compound, space group, case, functional, remark, result
AgAl7, R-3m, "In substituting for Al (site 1 of 4), 1 in 28", DFT (r2SCAN), -, lattice constant a 2.876 Å; lattice constant c 54.95 Å; mean distance from the doped site to its 12 nearest neighbours 2.901 Å; change in volume per atom 1.859 %
orthorhombic Sr₈Sn₆SiGe, Fmm2, -, MACE-MPA-0 (machine-learned potential), -, formation energy -0.64 eV/atom
NbNiAs, -, "(100) film, about 9 Å thick, with Ge for the outermost As", MS1, -, density of states within about 0.2 eV of the Fermi level 0.527 states/eV per atom
CoPd2NiGe8, C2, -, DFT (r2SCAN), -, density of states within about 0.4 eV of the Fermi level 0.344 states/eV per atom; energy of mixing from Co3NiGe8 and Pd3NiGe8 in the C2 structure 20.00 meV/atom
trigonal SnPt₃Se₈, P3̄m1, -, rVV10, -, density of states within about 0.4 eV of the Fermi level 0.249 states/eV per atom
monoclinic WMoS₃Te, Pm, "2D sheet, 1L nanosheet", HSE06+D3, doubtful, electron affinity 3.33 eV
monoclinic CuCd₂GaS₄, Cm, "(010) face, 5.8 Å thin film", HSE03, -, ionization energy 5.55 eV
PdNb2Te4Se2, Cm, -, rVV10, -, density of states within about 0.4 eV of the Fermi level 0.312 states/eV per atom; energy of mixing from PdNb2Se6 and PdNb2Te6 in the C2/m structure 0.265 meV/atom
monoclinic Zn₃S₂Se, Pm, -, DFT (r2SCAN), -, lattice constant a 6.714 Å; lattice constant b 3.876 Å; lattice constant c 9.490 Å
Zr2Sn, Pnma, -, hybrid DFT (HSE06), -, density of states within about 0.4 eV of the Fermi level 0.644 states/eV per atom
In2SnBr2I2, C2/m, -, PET-OMat-S (machine-learned potential), -, bulk modulus 11 GPa
tetragonal ZrCoCu₂, I4/mmm, "(100) face, 5.4 Å thin film", DFT (r2SCAN), -, density of states within about 0.2 eV of the Fermi level 0.447 states/eV per atom; spin polarisation near the Fermi level -43.13 %; largest spin moment on one atom 1.881 μB
tetragonal LiCl, P4₂/mnm, "(001) face, 11.8 Å thin film", DFT (LDA), -, ionization energy 7.58 eV
tetragonal NiBi₂O₆, P4₂/mnm, "(001) face, 4.9 Å thin film", DFT (PBEsol), -, density of states within about 0.2 eV of the Fermi level 0.879 states/eV per atom; spin polarisation near the Fermi level -90.88 %; largest spin moment on one atom 0.385 μB
rhombohedral LiSc₂BiO₆, R3, -, GW (G₀W₀@r2SCAN), -, theoretical widest gap near the Fermi level 4.044 eV; theoretical gap between filled and empty levels 4.044 eV
tetragonal CaMg₂Cu₂, I4/mmm, "neutral antisite Ca on the Mg sublattice (Ca_Mg), 25-atom host supercell", DFT (PBEsol), -, density of states within about 0.4 eV of the Fermi level 0.486 states/eV per atom
monoclinic TiSn₃S₂Se₆, Cm, "2D sheet, 2L", HSE06+D3, -, theoretical smallest direct gap 1.391 eV
tetragonal Ti₈Co₇Ir, I4/mmm, -, DFT (PBEsol), -, volume 13.0 Å³/atom
cubic TiRuRhAl, F4̄3m, -, hybrid DFT (HSE06), doubtful: it includes the strain energy of another functional's geometry, formation energy -1.25 eV/atom
tetragonal PuSF, P4/nmm, -, DFT (PBEsol), doubtful: the result may have an error that comes from the set-up or the analysis, largest spin moment on one atom 4.646 μB
monoclinic Na₃VBr₆, C2, "(100) face, 10.1 Å thin film", hybrid DFT (HSE06), doubtful: this k-mesh is coarse for a metal, ionization energy 7.23 eV
L12 TaIr₃, -, "Bi dopant on a Ta site (Bi_Ta), substitution level 1/8", hybrid DFT (HSE06), -, substitution energy 4.41 eV
tetragonal YScRuAg, P4mm, "(110) face, 4.7 Å thin film", DFT (r2SCAN), -, work function 3.40 eV
monoclinic RbLiZnO₂, C2/m, "Au dopant on a Zn site (Au_Zn), substitution level 1/6", DFT (LDA), doubtful: it includes the strain energy of another functional's geometry, substitution energy 4.00 eV
triclinic Sr₃Ga₃N₅, P1̄, "neutral vacant Ga site (Va_Ga) (site 1 of 3), relative to the pure elements, supercell of 44 atoms", PET-OMat-S (machine-learned potential), -, formation energy 4.79 eV
cubic HfFePtAl, F4̄3m, "(110) face, 4.4 Å thin film", hybrid DFT (HSE06), doubtful, spin polarisation near the Fermi level -16.76 %
Sr2PdZnAl6, R-3, "Si substituting for Al, 1 in 24", hybrid DFT (HSE06), -, density of states within about 0.4 eV of the Fermi level 0.247 states/eV per atom
rhombohedral Li₂MgZnN₂, R3m, "(112̄0) face, 3.5 Å thin film", DFT (r2SCAN), -, ionization energy 3.10 eV
Mg3BeCd2Se6, P1, -, mTASK, -, mean electron effective mass 0.28 m_e
Nb3CrAl2C2, P3m1, "(11-20) surface, 4.6 Å film", PBEsol+DMFT, -, largest lasting moment of a d shell in the paramagnet 0.283 μB; largest instantaneous moment of a d shell 1.912 μB; mass enhancement of the quasiparticles 1.121
Be3Nb, R-3m, "W substituting for Nb (16-fold site), 1 in 12", DFT (PBEsol), -, substitution energy -0.22 eV
rhombohedral Ti₃Ni₄, R3̄, "Ta dopant on a Ti site (Ta_Ti), substitution level 1/12", hybrid DFT (HSE06), -, density of states within about 0.4 eV of the Fermi level 0.479 states/eV per atom